Calculated properties

When the reaction O-AlMe(OH)* + H2O → O-Al(OH)2* + CH4 (co-reactant's ligand exchange; following O-H* + AlMe3 → O-AlMe2* + CH4 and then O-AlMe2* + H2O → O-AlMe(OH)* + CH4; the grafted Al is bonded to one O and one OH of the surface) on α-cristobalite SiO2(101) with 4.9 single silanols per nm² (1.63 nm² cell) is calculated with HSE06-D3(BJ)//r²SCAN+rVV10 (remark: r2SCAN+rVV10 missed its lab check on barriers), the energy barrier relative to the adsorbed reactants is 1.40 eV, the ΔETS (vs. separated reactants) is 0.32 eV and the backward activation energy from the adsorbed product complex is 1.77 eV.
We ran RPBE//r²SCAN+rVV10 on the etch step (*Ge)GeH(OH)2 + HF(g) + H2O(g) → *GeH + GeHF(OH)2(g) + H2O(g) (HF breaking the last Ge-Ge back bond, with H2O as the proton's relay) on H-terminated Ge(111) (one H per surface Ge atom) (cell area 1.25 nm²) (remark: r2SCAN+rVV10 missed its lab check on barriers) and found that its activation barrier relative to the adsorbed reactants is 1.66 eV, its ΔETS vs. isolated reactants is 1.04 eV, its backward barrier from the surface-bound products is 1.33 eV and its ΔE_overall (maximum of later-state minus earlier-state energy, incl. desorption) is 1.66 eV.
We ran RPBE//r²SCAN+rVV10 on the reaction AlCl2* → AlCl* + Cl* (decomposition of an adsorbed fragment; the group's Cl moves to a surface Si atom that is three or more bonds from its site) at neighbouring atoms of two dimers in one row (Si-AlCl2 and Si-Cl) on otherwise clean Si(001)-2×1 (2.36 nm² cell) (remark: r2SCAN+rVV10 missed its lab check on barriers; a higher saddle may lie on the way; the surface rearranged as it relaxed) and found that its Ea is 0.14 eV, its reverse activation barrier Ea,r is 0.15 eV and its overall activation energy (maximum energy increase from any state to any later state) is 0.37 eV.
We ran r²SCAN+rVV10 on the etch step Cl(g) → Cl (on the site's own Ge), with none of the surface's bonds parted, though Ge-Ge is stretched to 3.0 Å (the first reaction of Cl• near the Ge-Si dimer bond of (*Ge)2(*SiCl)GeCl) on Si₀.₅Ge₀.₅(100)-(2×1) surface, each dimer atom capped by one Cl (Ge site with starting neighbours Cl 2.16 Å, Ge 2.44 Å, Ge 2.45 Å, Si 2.47 Å, cell area 1.22 nm²) (remark: this method missed its lab check on barriers; another bond may react more easily; its electronic state is in doubt; one random arrangement of the alloy; semilocal DFT tends to lower or remove radicals' barriers; the etchant has already bound at the start; the saddle may be that of another motion) and found that its activation barrier relative to the initial state is 0.30 eV.
When the ligand transfer F* + SOCl2 → Cl* + SOFCl, which hands Cl to a top Si atom (originally bonded to 3 N and 1 F) on β-Si₃N₄(0001) facet functionalized with F at 6.0/nm² and NH at 6.0/nm² (1.50 nm² supercell) is calculated with r²SCAN+rVV10 (remark: this method missed its lab check on barriers; a lower path may exist), the activation barrier relative to the adsorbed state is 2.77 eV, the ΔETS (relative to the separated reactants) is 2.29 eV, the backward barrier from the adsorbed product state is 2.00 eV and the max_(i<j) (Ej − Ei) along the reaction path, including desorption is 2.77 eV.